Calculated properties

Cd6SSe2Te3 [Cm]
functional: PBE+D3(BJ)
hole eff. mass (directional harmonic avg.): 0.177 mₑ

Janus SnSSe
functional: PBE+D3
hole eff. mass (directional harmonic avg.): 0.683 mₑ

CsSrI2Cl [Pm, No. 6]
functional: DFT-PBE
remark: doubtful
hole eff. mass (directional harmonic avg.): 1.370 mₑ

HgMg5S4Se2 [Cm, No. 8]
functional: DFT-r2SCAN
hole eff. mass (directional harmonic avg.): 0.621 mₑ

MgBiSbO6 [P42nm, No. 102]
functional: r²SCAN+D3(BJ)
hole eff. mass (directional harmonic avg.): 1.531 mₑ
energy relative to the composition-weighted average of MgBi2O6 and MgSb2O6 in their P42/mnm forms: 2.952 meV atom⁻¹

Cs3Rb3Au2Ge8 [Pmm2]
functional: DFT-PBEsol
remark: doubtful
hole eff. mass (directional harmonic avg.): 0.420 mₑ

vacancy-ordered double perovskite Rb2PdCl6
functional: DFT-PBEsol
remark: doubtful
hole eff. mass (directional harmonic avg.): 1.487 mₑ

tetragonal perovskite SrHfO3
functional: DFT-PBEsol
remark: doubtful
hole eff. mass (directional harmonic avg.): 2.318 mₑ